{"compound": "BCo6P", "space_group": "C2, no. 5", "method": "r2SCAN meta-GGA", "worst-axis ρ0λ [×10⁻¹⁶ Ω m²]": 31.6, "spin polarisation of the current [%]": 81}
{"compound": "Au2K8OSe", "space_group": "Cmmm, no. 65", "method": "r2SCAN meta-GGA", "worst-axis ρ0λ [×10⁻¹⁶ Ω m²]": 167}
{"compound": "AuPdPt3", "space_group": "C2/m, no. 12", "method": "r2SCAN meta-GGA", "worst-axis ρ0λ [×10⁻¹⁶ Ω m²]": 15.2}
{"compound": "Ni8PtV2", "space_group": "C2/m, no. 12", "method": "r2SCAN meta-GGA", "worst-axis ρ0λ [×10⁻¹⁶ Ω m²]": 17.4, "spin polarisation of the current [%]": 5}